DFT results

At the r2SCAN on r2SCAN+rVV10 geometries level, a surface Hf atom (bonded to 6 O and H, and to C of the adsorbate; 1.5 Å below the adsorbate-free surface's top heavy atom) beside intact adsorbed ZrCp(NMe2)3 on bare m-HfO$_{2}$(-111) surface (θ = 0.76 nm⁻²) shows a net Bader charge of the hafnium atom in the ground state of 2.60 e and a q$_{Bader}$(Hf) with the core hole (hole charge included) of 2.73 e.